Simulation summary

The (111) surface of AgGa3 (Pm-3m) was studied in r²SCAN+rVV10, where its work function Φ equals 4.28 eV.

The (001) surface of HfTa2Sb (P42/mmc) was studied in r²SCAN+rVV10, where its work function Φ equals 4.22 eV.

TaNiB2 (31-1) (C2/m) (NM calculation) was studied in PBEsol, where its work function Φ equals 4.64 eV.

Within r2SCAN, the (021) surface of Nb5Ni2B5 (Cmcm) (no spin) is found to have a work function Φ of 4.09 eV.